First-principles data

Within PBEsol, NiCu [P-6m2] is found to have a mass per unit volume of 9.416 g/cm3, a mean NN distance of 2.465 angstrom, a lattice parameter a of 2.465 angstrom, a unit cell dimension c of 4.096 angstrom and a minimum distance from Ni to any other atom of 2.465 angstrom. WVSe4 [P-6m2] (-2.25% uniaxial strain along [1-100], other dimensions held) was studied in PBE+D3(BJ), where its net magnetic moment μ equals 0.14 μB/atom. Within PBE, In2AlBi3 [P3m1] is found to have a second-order elastic constant C44 of 14.22 GPa. Within GW (G0W0@PBE), TiPBr [P3m1] (-0.5% (0001) biaxial strain) is found to have a theoretical energy band gap of 1.60 eV. Within SCAN, ScGa2Al2N5 [R3m] (under 5 GPa) is found to have a volume per atom of 11.3 Å³ per atom. Within LDA, MnMoH [P3m1] is found to have an E_form of -0.02 eV/atom. Within PBE, WSiGe2 [P-4m2] is found to have a volume per atom of 22.9 Å³ per atom. Within PBE, Mg2ZnO3 [Immm] is found to have a volume per atom of 9.8 Å³ per atom. A freestanding sheet of boron antimonide (in-plane ε_xx = ε_yy = +1.2%) was studied in HSE06, where its theoretical energy band gap equals 0.60 eV. Gd2SiMoO8 [I-4] (-1.5% (001) biaxial strain) was studied in CHGNet 0.3.0 (machine-learned potential), where its strain-induced change in total energy equals 4.100 meV per atom and its mean in-plane normal stress in the tension-positive convention equals -3.566 GPa. Within LDA (VWN), PbHgSeTe [P6_3mc] is found to have a theoretical energy band gap of 0.49 eV. Within PBEsol, RuNiSi2 [P21] (-3.6% biaxial strain in the (001) plane, other dimensions held) is found to have a mean NN distance of 2.320 angstrom, a shortest Ni–neighbor distance in the first coordination shell of 2.339 angstrom and a longest Ni–neighbour distance in the first coordination sphere of 2.779 angstrom.